Computed values

Compound, Space group, Case, Method, Remark, Result
orthorhombic BaGa2B2O7, Cmcm, hole transport, r2SCAN + SOC, -, absolute Seebeck coefficient S(T = 300 K) at doping level N = 1e+18 cm⁻³ 744 uV/K; absolute Seebeck coefficient S(T = 300 K) at doping level N = 1e+19 cm⁻³ 545 uV/K; absolute Seebeck coefficient S(T = 300 K) at doping level N = 1e+20 cm⁻³ 347 uV/K; absolute Seebeck coefficient S(T = 300 K) at doping level N = 1e+21 cm⁻³ 150 uV/K
monoclinic ordered AgIn0.5Ga0.5TeSe, C2, free carriers (electrons), HSE06 + SOC, -, absolute Seebeck coefficient S(T = 300 K) at doping level N = 1e+18 cm⁻³ -208 uV/K; absolute Seebeck coefficient S(T = 300 K) at doping level N = 1e+19 cm⁻³ -69 uV/K
tetragonal AuInSe2, I-42m, free carriers (electrons), r2SCAN + SOC, -, absolute Seebeck coefficient S(T = 300 K) at doping level N = 1e+18 cm⁻³ -383 uV/K; absolute Seebeck coefficient S(T = 300 K) at doping level N = 1e+19 cm⁻³ -196 uV/K; absolute Seebeck coefficient S(T = 300 K) at doping level N = 1e+20 cm⁻³ -80 uV/K; absolute Seebeck coefficient S(T = 300 K) at doping level N = 1e+21 cm⁻³ -34 uV/K
monoclinic RhV3O9, C2/c, free carriers (electrons), r2SCAN + SOC, "The undoped crystal's own electrons and holes change the coefficient by 10 μV/K or more up to 10¹⁹ per cm³ at 900 K, and the second set's often at heavier doping and lower temperature too. Those values hang on the gap, and on giving electrons and holes the same relaxation time. r2SCAN usually makes a gap too narrow. HSE06 gives these bands a gap of 2.19 eV", absolute Seebeck coefficient S(T = 300 K) at doping level N = 1e+18 cm⁻³ -528 uV/K; absolute Seebeck coefficient S(T = 300 K) at doping level N = 1e+19 cm⁻³ -333 uV/K; absolute Seebeck coefficient S(T = 300 K) at doping level N = 1e+20 cm⁻³ -159 uV/K; absolute Seebeck coefficient S(T = 300 K) at doping level N = 1e+21 cm⁻³ -77 uV/K
trigonal BaV2O6, P-31m, hole transport, r2SCAN + SOC, -, absolute Seebeck coefficient S(T = 300 K) at doping level N = 1e+18 cm⁻³ 509 uV/K; absolute Seebeck coefficient S(T = 300 K) at doping level N = 1e+19 cm⁻³ 313 uV/K; absolute Seebeck coefficient S(T = 300 K) at doping level N = 1e+20 cm⁻³ 138 uV/K; absolute Seebeck coefficient S(T = 300 K) at doping level N = 1e+21 cm⁻³ 74 uV/K
monoclinic Ag2CdSiTeSe3, Cm, hole transport, r2SCAN + SOC, "The undoped crystal's own electrons and holes change the coefficient by 10 μV/K or more up to 10¹⁸ per cm³ at 600 K and up to 10¹⁹ at 900 K, and the second set's often at heavier doping and lower temperature too. Those values, of which some even have their sign reversed, hang on the gap, and on giving electrons and holes the same relaxation time. r2SCAN usually makes a gap too narrow. HSE06 gives these bands a gap of 1.20 eV", absolute Seebeck coefficient S(T = 300 K) at doping level N = 1e+18 cm⁻³ 609 uV/K; absolute Seebeck coefficient S(T = 300 K) at doping level N = 1e+19 cm⁻³ 412 uV/K; absolute Seebeck coefficient S(T = 300 K) at doping level N = 1e+20 cm⁻³ 220 uV/K; absolute Seebeck coefficient S(T = 300 K) at doping level N = 1e+21 cm⁻³ 52 uV/K
monoclinic Ag2CO3, -, free carriers (electrons), HSE06 + SOC, -, absolute Seebeck coefficient S(T = 300 K) at doping level N = 1e+18 cm⁻³ -473 uV/K; absolute Seebeck coefficient S(T = 300 K) at doping level N = 1e+19 cm⁻³ -278 uV/K; absolute Seebeck coefficient S(T = 300 K) at doping level N = 1e+20 cm⁻³ -108 uV/K; absolute Seebeck coefficient S(T = 300 K) at doping level N = 1e+21 cm⁻³ -27 uV/K
trigonal CaLaAgF6, P3, hole transport, HSE06 + SOC, "The holes are so heavy that they may hop rather than move in bands, which the calculation assumes", absolute Seebeck coefficient S(T = 300 K) at doping level N = 1e+18 cm⁻³ 750 uV/K; absolute Seebeck coefficient S(T = 300 K) at doping level N = 1e+19 cm⁻³ 552 uV/K; absolute Seebeck coefficient S(T = 300 K) at doping level N = 1e+20 cm⁻³ 355 uV/K; absolute Seebeck coefficient S(T = 300 K) at doping level N = 1e+21 cm⁻³ 167 uV/K
monoclinic GaAl2Te3, C2/m, free carriers (electrons), HSE06 + SOC, -, absolute Seebeck coefficient S(T = 300 K) at doping level N = 1e+18 cm⁻³ -526 uV/K; absolute Seebeck coefficient S(T = 300 K) at doping level N = 1e+19 cm⁻³ -329 uV/K; absolute Seebeck coefficient S(T = 300 K) at doping level N = 1e+20 cm⁻³ -150 uV/K; absolute Seebeck coefficient S(T = 300 K) at doping level N = 1e+21 cm⁻³ -53 uV/K
hexagonal TlMo3Te3, P63/m, free carriers (electrons), r2SCAN + SOC, "The undoped crystal's own electrons and holes change the coefficient by 10 μV/K or more up to 10²⁰ per cm³ at 300 K, up to 10²¹ at 600 K and up to 10²¹ at 900 K, and the second set's often at heavier doping and lower temperature too. Those values, of which some even have their sign reversed, hang on the overlap, and on giving electrons and holes the same relaxation time. r2SCAN can close a real gap. HSE06 gives these bands no gap", absolute Seebeck coefficient S(T = 300 K) at doping level N = 1e+18 cm⁻³ 26 uV/K; absolute Seebeck coefficient S(T = 300 K) at doping level N = 1e+19 cm⁻³ 24 uV/K; absolute Seebeck coefficient S(T = 300 K) at doping level N = 1e+20 cm⁻³ -15 uV/K; absolute Seebeck coefficient S(T = 300 K) at doping level N = 1e+21 cm⁻³ -6 uV/K
cubic Cs3Bi, Fm-3m, hole transport, r2SCAN + SOC, "The undoped crystal's own electrons and holes change the coefficient by 10 μV/K or more up to 10¹⁸ per cm³ at 600 K and up to 10¹⁹ at 900 K, and the second set's often at heavier doping and lower temperature too. Those values, of which some even have their sign reversed, hang on the gap, and on giving electrons and holes the same relaxation time. r2SCAN usually makes a gap too narrow. HSE06 gives these bands a gap of 0.54 eV", absolute Seebeck coefficient S(T = 300 K) at doping level N = 1e+18 cm⁻³ 545 uV/K; absolute Seebeck coefficient S(T = 300 K) at doping level N = 1e+19 cm⁻³ 348 uV/K; absolute Seebeck coefficient S(T = 300 K) at doping level N = 1e+20 cm⁻³ 166 uV/K; absolute Seebeck coefficient S(T = 300 K) at doping level N = 1e+21 cm⁻³ 52 uV/K
tetragonal ordered BaHf0.125Ti0.875O3, I4mm, free carriers (electrons), HSE06 + SOC, -, absolute Seebeck coefficient S(T = 300 K) at doping level N = 1e+18 cm⁻³ -524 uV/K; absolute Seebeck coefficient S(T = 300 K) at doping level N = 1e+19 cm⁻³ -325 uV/K; absolute Seebeck coefficient S(T = 300 K) at doping level N = 1e+20 cm⁻³ -131 uV/K; absolute Seebeck coefficient S(T = 300 K) at doping level N = 1e+21 cm⁻³ -19 uV/K
γ-LiBO2, -, free carriers (electrons), HSE06 + SOC, -, absolute Seebeck coefficient S(T = 300 K) at doping level N = 1e+18 cm⁻³ -411 uV/K; absolute Seebeck coefficient S(T = 300 K) at doping level N = 1e+19 cm⁻³ -219 uV/K; absolute Seebeck coefficient S(T = 300 K) at doping level N = 1e+20 cm⁻³ -71 uV/K
orthorhombic Sr4RhNbO8, Cmmm, free carriers (electrons), HSE06 + SOC, -, absolute Seebeck coefficient S(T = 300 K) at doping level N = 1e+18 cm⁻³ -499 uV/K; absolute Seebeck coefficient S(T = 300 K) at doping level N = 1e+19 cm⁻³ -301 uV/K; absolute Seebeck coefficient S(T = 300 K) at doping level N = 1e+20 cm⁻³ -110 uV/K; absolute Seebeck coefficient S(T = 300 K) at doping level N = 1e+21 cm⁻³ -20 uV/K
GaSnF5, C2/c, holes, r2SCAN + SOC, -, absolute Seebeck coefficient S(T = 300 K) at doping level N = 1e+18 cm⁻³ 771 uV/K; absolute Seebeck coefficient S(T = 300 K) at doping level N = 1e+19 cm⁻³ 573 uV/K; absolute Seebeck coefficient S(T = 300 K) at doping level N = 1e+20 cm⁻³ 374 uV/K; absolute Seebeck coefficient S(T = 300 K) at doping level N = 1e+21 cm⁻³ 171 uV/K
trigonal CsAl(SO4)2, P-3m1, hole transport, r2SCAN + SOC, -, absolute Seebeck coefficient S(T = 300 K) at doping level N = 1e+18 cm⁻³ 794 uV/K; absolute Seebeck coefficient S(T = 300 K) at doping level N = 1e+19 cm⁻³ 596 uV/K; absolute Seebeck coefficient S(T = 300 K) at doping level N = 1e+20 cm⁻³ 398 uV/K; absolute Seebeck coefficient S(T = 300 K) at doping level N = 1e+21 cm⁻³ 207 uV/K
rhombohedral KNbO3, R3m, free carriers (electrons), r2SCAN + SOC, -, absolute Seebeck coefficient S(T = 300 K) at doping level N = 1e+18 cm⁻³ -587 uV/K; absolute Seebeck coefficient S(T = 300 K) at doping level N = 1e+19 cm⁻³ -391 uV/K; absolute Seebeck coefficient S(T = 300 K) at doping level N = 1e+20 cm⁻³ -209 uV/K; absolute Seebeck coefficient S(T = 300 K) at doping level N = 1e+21 cm⁻³ -91 uV/K
Ba2SrO3, P-3m1, electrons, r2SCAN + SOC, -, absolute Seebeck coefficient S(T = 300 K) at doping level N = 1e+18 cm⁻³ -520 uV/K; absolute Seebeck coefficient S(T = 300 K) at doping level N = 1e+19 cm⁻³ -323 uV/K; absolute Seebeck coefficient S(T = 300 K) at doping level N = 1e+20 cm⁻³ -143 uV/K; absolute Seebeck coefficient S(T = 300 K) at doping level N = 1e+21 cm⁻³ -37 uV/K
orthorhombic ordered GeSe0.75S0.25, Pmn21, hole transport, HSE06 + SOC, -, absolute Seebeck coefficient S(T = 300 K) at doping level N = 1e+18 cm⁻³ 530 uV/K; absolute Seebeck coefficient S(T = 300 K) at doping level N = 1e+19 cm⁻³ 335 uV/K; absolute Seebeck coefficient S(T = 300 K) at doping level N = 1e+20 cm⁻³ 155 uV/K; absolute Seebeck coefficient S(T = 300 K) at doping level N = 1e+21 cm⁻³ 54 uV/K
hexagonal LiYGa4, P-6m2, hole transport, r2SCAN + SOC, "The undoped crystal's own electrons and holes change the coefficient by 10 μV/K or more up to 10²⁰ per cm³ at 300 K, up to 10²⁰ at 600 K and up to 10²⁰ at 900 K, and the second set's often at heavier doping and lower temperature too. Those values, of which some even have their sign reversed, hang on the overlap, and on giving electrons and holes the same relaxation time. r2SCAN can close a real gap. HSE06 gives these bands no gap", absolute Seebeck coefficient S(T = 300 K) at doping level N = 1e+18 cm⁻³ -14 uV/K; absolute Seebeck coefficient S(T = 300 K) at doping level N = 1e+19 cm⁻³ -14 uV/K; absolute Seebeck coefficient S(T = 300 K) at doping level N = 1e+20 cm⁻³ -12 uV/K; absolute Seebeck coefficient S(T = 300 K) at doping level N = 1e+21 cm⁻³ 16 uV/K
Al4B6O15, R3, electrons, HSE06 + SOC, -, absolute Seebeck coefficient S(T = 300 K) at doping level N = 1e+18 cm⁻³ -428 uV/K; absolute Seebeck coefficient S(T = 300 K) at doping level N = 1e+19 cm⁻³ -235 uV/K; absolute Seebeck coefficient S(T = 300 K) at doping level N = 1e+20 cm⁻³ -81 uV/K
trigonal ordered In0.25Ga0.75N, P3m1, free carriers (electrons), r2SCAN + SOC, -, absolute Seebeck coefficient S(T = 300 K) at doping level N = 1e+18 cm⁻³ -246 uV/K; absolute Seebeck coefficient S(T = 300 K) at doping level N = 1e+19 cm⁻³ -90 uV/K; absolute Seebeck coefficient S(T = 300 K) at doping level N = 1e+20 cm⁻³ -25 uV/K
trigonal KNaThF6, P-3, hole transport, r2SCAN + SOC, "The holes are so heavy that they may hop rather than move in bands, which the calculation assumes", absolute Seebeck coefficient S(T = 300 K) at doping level N = 1e+18 cm⁻³ 830 uV/K; absolute Seebeck coefficient S(T = 300 K) at doping level N = 1e+19 cm⁻³ 632 uV/K; absolute Seebeck coefficient S(T = 300 K) at doping level N = 1e+20 cm⁻³ 434 uV/K; absolute Seebeck coefficient S(T = 300 K) at doping level N = 1e+21 cm⁻³ 235 uV/K
orthorhombic La2SnO5, Pnma, hole transport, r2SCAN + SOC, "The holes are so heavy that they may hop rather than move in bands, which the calculation assumes", absolute Seebeck coefficient S(T = 300 K) at doping level N = 1e+18 cm⁻³ 749 uV/K; absolute Seebeck coefficient S(T = 300 K) at doping level N = 1e+19 cm⁻³ 550 uV/K; absolute Seebeck coefficient S(T = 300 K) at doping level N = 1e+20 cm⁻³ 352 uV/K; absolute Seebeck coefficient S(T = 300 K) at doping level N = 1e+21 cm⁻³ 152 uV/K